Computed values

- GeTe2 (I-42d), (103) surface: r2SCAN meta-GGA γ_surf 0.3 J/m^2
- triclinic TmY7Ac8O24 (thulium yttrium actinium oxide) (P1): r2SCAN meta-GGA (remark: 4f moments left out) magnetic moment per atom 0.0 μB/atom